ordered InP₀.₂₅Sb₀.₇₅(112̄0) in R3m, #160, 9.0 Å film
functional: r2SCAN+D3(BJ)
electron affinity (EA): 3.82 eV

calcium nitride (Ca₃N₂) in P3̄m1, #164, (101̄1) surface plane, 8.9 Å film
functional: r²SCAN
electron affinity (EA): 1.36 eV

BaSrTe2 in P4/mmm, (110) surface, 6.8 Å film
functional: DFT-LDA
electron affinity (EA): 2.83 eV

Hg2Zn2STe3 in Cm, (010) surface, 6.5 Å film
functional: GGA-PBEsol
electron affinity (EA): 3.99 eV

CsTlTe(112̄0) in P3m1, #156, 9.9 Å film
functional: HSE
electron affinity (EA): 1.75 eV

Ga4AlP3As2 in R3m, (11-20) surface, 3.9 Å film
functional: HISS+SOC
electron affinity (EA): 3.49 eV

Sc₂MoO₆(001) in P4₂/mnm, #136, 18.5 Å film
functional: GGA-PBEsol
electron affinity (EA): 2.70 eV

ordered Mg₀.₂₅Cd₀.₅Hg₀.₂₅Te(112̄0) in R3m, #160, 6.9 Å film
functional: HISS
electron affinity (EA): 3.50 eV

HgTeSe2 in C2/m, sheet, 5 layers
functional: DFT-LDA
electron affinity (EA): 4.72 eV

LaAuS2 in C2/m, (010) surface, 11.5 Å film
functional: PBEsol+D3(BJ)
electron affinity (EA): 3.46 eV

ordered In₀.₈Al₀.₂N(100) in I4̄m2, #119, 6.9 Å film
functional: TASK
remark: doubtful: the cells may differ in a second way, such as a distortion that only some of them made, so their differences needn't come from the stated change
electron affinity (EA): 3.76 eV

BaSrCrO₄(010) in P2₁/m, #11, 8.7 Å film
functional: HSE
electron affinity (EA): 1.95 eV